When a neutral Mo interstitial in TiMoS2Se2 [P3m1] (24-atom cell, from the pure elements) is calculated with PET-MAD-S 1.6 (machine-learned potential) (remark: doubtful: it includes the strain energy of another functional's geometry), the formation energy E$_{f}$ is -0.93 eV.

When a neutral Mo monovacancy in WMoS$_{2}$Te$_{2}$ [P3m1, #156] (24-atom cell, chemical potentials of the pure elements) is calculated with rev-vdW-DF2, the formation energy E$_{f}$ is 3.86 eV.

When a neutral Si vacancy in Ge3Si3N8 [P-6] (28-atom cell, from the pure elements) is calculated with DFT (PBEsol) (remark: doubtful: it includes the strain energy of another functional's geometry), the formation energy E$_{f}$ is 11.75 eV.

We ran DFT-LDA on a neutral Cu monovacancy in CuIn$_{2}$O$_{4}$ [Fd$\bar{3}$m, #227] (28-atom cell, chemical potentials of the pure elements) (remark: doubtful: it includes the strain energy of another functional's geometry) and found that its formation energy E$_{f}$ is 3.53 eV.

We ran DFT (PBE) on a neutral As interstitial in Ga$_{4}$AlAs$_{5}$ [Cm, #8] (30-atom cell, chemical potentials of the pure elements) (remark: doubtful: it includes the strain energy of another functional's geometry) and found that its formation energy E$_{f}$ is 3.97 eV.

We ran SevenNet-l3i5 (machine-learned potential) on neutral Cd on the Zn site (site 3 of 3) in CdZnO$_{2}$ [P3m1, #156] (36-atom cell, chemical potentials of the pure elements) and found that its formation energy E$_{f}$ is 0.69 eV.

When a neutral Y monovacancy in YMnCo [Imma, #74] (36-atom cell, chemical potentials of the pure elements) is calculated with DFT (PBEsol), the formation energy E$_{f}$ is 2.05 eV.

When a neutral vanadium monovacancy (site 2 of 2) in VN (vanadium mononitride) [P6$_{3}$/mmc, #194] (32-atom supercell, N-rich conditions) is calculated with MACE-MPA-0 (machine-learned potential), the formation energy E$_{f}$ is 0.55 eV.

When a neutral Au interstitial in fluorite-type AuIn$_{2}$ (24-atom supercell, In-rich conditions) is calculated with optB88-vdW (remark: doubtful: it includes the strain energy of another functional's geometry), the formation energy E$_{f}$ is 1.46 eV.

When a neutral Cl monovacancy (next to 2 Ti) in HfTiN$_{2}$Cl$_{2}$ [Pmm2, #25] (24-atom cell, chemical potentials of the pure elements) is calculated with PBE+D3(BJ), the formation energy E$_{f}$ is 3.20 eV.

We ran DFT (PBE) on neutral Pd on the Fe site in L10 iron palladium (in-plane strain: +1.2% biaxial, plane: (001), cell size: 32 atoms, μ_Fe at the Fe-rich limit) and found that its formation energy E$_{f}$ is 0.00 eV.

When neutral P on the N site in B$_{2}$NP [P3m1, #156] (36-atom cell, chemical potentials of the pure elements) is calculated with PBE+D2 (remark: doubtful: it includes the strain energy of another functional's geometry), the formation energy E$_{f}$ is 0.04 eV.

We ran PET-MAD-S 1.6 (machine-learned potential) on a neutral W monovacancy (site 1 of 2) in WMoN$_{2}$ [P3m1, #156] (32-atom cell, chemical potentials of the pure elements) and found that its formation energy E$_{f}$ is -0.68 eV.

When a neutral Br interstitial in CsGeBr2I [Pm] (30-atom cell, from the pure elements) is calculated with DFT (r2SCAN) (remark: doubtful: it includes the strain energy of another functional's geometry), the formation energy E$_{f}$ is -0.21 eV.

We ran DFT (PBEsol) on a neutral N interstitial in InGa$_{3}$N$_{4}$ [P6$_{3}$mc, #186] (48-atom cell, chemical potentials of the pure elements) and found that its formation energy E$_{f}$ is 3.58 eV.

We ran PET-MAD-S 1.6 (machine-learned potential) on a neutral H interstitial defect in Ti$_{6}$GaBSb [P$\bar{6}$, #174] (27-atom cell, chemical potentials of the pure elements) and found that its formation energy E$_{f}$ is -0.59 eV.

When neutral Nb on the Ta site in TaNbO$_{5}$ [Pmm2, #25] (28-atom cell, chemical potentials of the pure elements) is calculated with DFT (PBEsol) (remark: doubtful: it includes the strain energy of another functional's geometry), the formation energy E$_{f}$ is 0.72 eV.

When neutral Si on the Ta site (site 2 of 2) in Ta$_{3}$NbSi$_{4}$C$_{8}$ [I$\bar{4}$m2, #119] (32-atom cell, chemical potentials of the pure elements) is calculated with DFT (PBEsol), the formation energy E$_{f}$ is -0.89 eV.

We ran DFT (PBE) on a neutral N monovacancy in MoN (molybdenum mononitride) [P6$_{3}$/mmc, #194] (32-atom supercell, Mo-rich conditions) (remark: doubtful: it includes the strain energy of another functional's geometry) and found that its formation energy E$_{f}$ is 0.37 eV.

We ran PET-MAD-S 1.6 (machine-learned potential) on neutral P on the Ge site in chalcopyrite ZGP (32-atom cell, chemical potentials of the pure elements) and found that its formation energy E$_{f}$ is 0.75 eV.

We ran DFT-LDA on neutral Te on the Ga site in Ge$_{2}$SbGaTe$_{5}$ [P3m1, #156] (36-atom cell, chemical potentials of the pure elements) and found that its formation energy E$_{f}$ is 0.68 eV.

We ran PBE+D3(BJ) on a neutral Te monovacancy (6-fold site) in Sb$_{2}$Te$_{3}$ (antimony(III) telluride) [R$\bar{3}$m, #166] (35-atom supercell, Te-rich conditions) and found that its formation energy E$_{f}$ is 1.97 eV.

We ran PET-OMat-S+D3(BJ) (machine-learned potential) on a neutral Mo monovacancy (site 2 of 2) in WMo$_{3}$Se$_{8}$ [P$\bar{6}$m2, #187] (36-atom cell, chemical potentials of the pure elements) and found that its formation energy E$_{f}$ is 4.78 eV.

When a neutral H vacancy in NaOH [Pbcm] (24-atom cell, from the pure elements) is calculated with DFT (r2SCAN) (remark: doubtful: it includes the strain energy of another functional's geometry), the formation energy E$_{f}$ is 2.68 eV.